Computed values

Formula  Symmetry  Functional  Remark  Heat of formation [eV/atom]
Al3 N2 P1  P3m1, No. 156  PET-OMat-S (machine-learned potential)  -  -0.89
Al1 Lu3 N1  Pm$\bar{3}$m, No. 221  GGA-PBEsol  -  -1.06
CaCoO2  P4/mmm  GGA-PBE  -  -1.83
Na2Co2B2O7  P-31c  PBE+U  -  -2.01
SrTaO2Se  P4/mmm  PW91  doubtful: it includes the strain energy of another functional's geometry  -2.12
ordered In$_{0.625}$Sc$_{0.375}$N  P$\bar{4}$, No. 81  GGA-PBEsol  -  -0.65
ordered NiPtGe$_{0.5}$Si$_{1.5}$  Pm, No. 6  GGA-PBE  -  -0.53
HfGeSn3S5Se5  P3m1  PBE+D3(BJ)  -  -0.60
TiSn2S4Se2  P3m1  GGA-PBEsol  doubtful: it includes the strain energy of another functional's geometry  -0.64
wurtzite SiGe  P63mc  MS2  -  0.06
Ba1 Bi1 Cl1 Sr1  P4/mmm, No. 123  PET-OMat-S (machine-learned potential)  -  -1.52
Ca1 H3 Ni1  Pm$\bar{3}$m, No. 221  LDA  -  -0.67